interstitial O in a-InGaZnO4 cooled at a rate of 270 K ps⁻¹, at a site where it rests at charge 0 as a peroxide ion, with O bonded to Zn at 1.91 Å, Ga at 2.05 Å, and O bonded to Ga at 1.98 Å, Zn at 1.99 Å / HSE06 (relaxed in HSE06) (remark: a learned potential made the glass; not checked against measurements, and a related check on crystals missed; one site in one model) / effective electron correlation energy (U): 0.05 eV